Calculated properties

According to r2SCAN, Pb4Ni3Pt2 in No. 156 (biaxially strained by -2.25% in the (0001) plane) has an a of 4.227 Å, a lattice constant c of 10.75 Å, a crystal density of 13.93 g/cm^3, an average nearest-neighbor distance of 2.642 Å, a shortest bond length from Pb to its first coordination sphere of 2.454 Å and a d_max from Pb to its first coordination shell of 2.913 Å.

At the HSE06 level, Bi2Ru in No. 58 (remark: doubtful) shows a calculated smallest valence-to-conduction band gap at the same k-point of 0.625 eV.

At the HSE06 level, Pd4ScCa2Ge3 in No. 115 shows an electronic DOS in a window of about ±0.2 eV centered on the Fermi energy of 0.342 states/eV per atom.

According to r2SCAN, VTiO4 in No. 26 has a magnetic moment of 0.2 μB/atom.

According to r2SCAN, VTi2S2Se4 in P3m1 has a calculated energy band gap of 0.0 eV.

At the PBEsol level, VNbTa2C3 in No. 8 shows a reflectance at 589 nm of 53.25 %, an index of refraction n for 589 nm light of 3.828, an imaginary part of the refractive index at 589 nm of 3.073, an index of refraction n for 193 nm light of 2.041 and an imaginary part of the refractive index at 193 nm of 2.339.

At the PBEsol level, Cu4Ni3Co in No. 115 shows a bulk modulus K of 198 GPa.

At the SG4 level, AlZnY in No. 194 (biaxially strained by -3.6% in the (0001) plane) shows an E_strain of 27.51 meV per atom and an average of the two in-plane principal stresses (tension taken as positive) of -6.569 GPa.